DFT results

## clean Ge(100)-p(2×2) with buckled dimers, N atom (in C9H24HfN3; bonded to 2 C and Hf) of the adsorbed product of the step Hf(NEtMe)4 → Hf(NEtMe)3* + NEtMe*, 0.78 nm⁻² coverage
HSE06 ΔSCF on r2SCAN+rVV10 geometries results
remark: its lab check passed, but had no case like this; the product may have lower forms
N 1s XPS peak position on a binding-energy scale zeroed at the adsorbate-free surface's vacuum level and calibrated with one measured line: 403.08 eV

## OH-terminated amorphous TiO2 (4.1 OH nm⁻²), H2 adsorbed on a full inhibitor layer of butanethiol (bound by BuSH + OH* → C4H9S* + H2O; 2.7 per nm²), 1.46 nm² of surface per supercell
rev-vdW-DF2//r2SCAN+rVV10 results
remark: r2SCAN+rVV10 missed its lab check on layers' densities and losses; one patch of a glass that a learned potential made
molecular adsorption energy (negative if bound): -0.12 eV

## SiCl3N(CH3)2* → SiCl2N(CH3)2* + Cl* on the Si-terminated NiSi2(111) surface
harmonic transition-state theory on r2SCAN+rVV10//rev-vdW-DF2 results
remark: the same calculation in rev-vdW-DF2 missed its lab check on barriers
log10 k_fwd (s⁻¹) at 200 °C: 2.4
log10 k_fwd (s⁻¹) at 300 °C: 3.9
log10 k_fwd (s⁻¹) at 400 °C: 5.0
log10 of the site-normalized backward rate constant in s⁻¹ at unit coverages, 300 °C: -4.6
log10 of the reactive sticking coefficient at 300 °C: -8.5

## β-Si3N4, phosphorus incorporated on the silicon sublattice paired with an interstitial hydrogen atom (P_Si–H_i), charge 0, Cs symmetry, local vibrational mode: the 2nd highest of 3
RPBE at r2SCAN's lattice results
remark: may lie within the host's longitudinal optical band
ν_harm: 1141 cm^-1